optB88-vdW gives a film with its surfaces parallel to the (010) planes of MgLa2IrO6 (about 8 Å thick) a density of states within about 0.2 eV of the Fermi energy of 0.386 states/eV per atom, a degree of spin polarisation around EF of -65.19 % and a max. atomic spin moment ms of 0.551 μB.
PBEsol+D3(BJ) gives Se_i^{0} in Ca2LaSe3 in P-3m1 (24-atom cell, from the pure elements) (remark: doubtful: it includes the strain energy of another functional's geometry) a defect formation energy of 0.5 eV.
r²SCAN gives As_B^{0} (next to 1 P) in B6P3AsSb2 in Cm (36-atom cell, from the pure elements) a defect formation energy of 3.7 eV.
PBEsol predicts that the (100) surface of Cs3PtO4 in I4/mmm (13.5 Å film) has an E_vac − EF of 4.2 eV.
r²SCAN gives Mn2CoAl2B2 in Cmmm a density of states within about 0.4 eV of the Fermi energy of 0.360 states/eV per atom, a degree of spin polarisation around EF of 38.08 % and a max. atomic spin moment ms of 0.656 μB.
HSE06 gives Ta substituting for Zn in chalcopyrite ZnSnAs2 in I-42d (1 in 8) a calculated widest band gap in the vicinity of the Fermi level of 0.216 eV and a calculated HOMO-LUMO energy gap ΔEHL of 0.000 eV. Experiment gives undoped ZnSnAs2 (I-42d) a band gap of 0.7 eV.
HSE06 predicts that the Sr6Rh2Ag(10-11) surface in P-31m (9.5 Å film) has an E_vac − EF of 2.5 eV.
r²SCAN predicts that the GdPt2Ge2(100) surface in P4/nmm (4.3 Å film) has a degree of spin polarisation around EF of -0.08 % and a max. atomic spin moment ms of 7.042 μB.
LDA predicts that the IrGe2(110) surface in Fm-3m (16.7 Å film) (remark: doubtful: it includes the strain energy of another functional's geometry) has a surface energy of 1.3 J/m².
PBEsol predicts that VPd2Au2 in I4/mmm has a density of states within about 0.2 eV of the Fermi energy of 0.862 states/eV per atom, a shear modulus (VRH average) of 55.70 GPa, an isotropic Young's modulus in the Voigt–Reuss–Hill (VRH) scheme of 152.5 GPa, a stiffness matrix element C11 of 317.5 GPa, a stiffness matrix element C12 of 116.1 GPa and a stiffness matrix element C13 of 156.3 GPa.
r²SCAN predicts that the YCu2Si2(100) surface in I4/mmm (3.9 Å film) has a density of states within about 0.2 eV of the Fermi energy of 0.333 states/eV per atom.
PBEsol gives V_Al^{0} (11-fold site) in BaPt4Al6 in P-6m2 (33-atom cell, from the pure elements) a defect formation energy of 2.6 eV.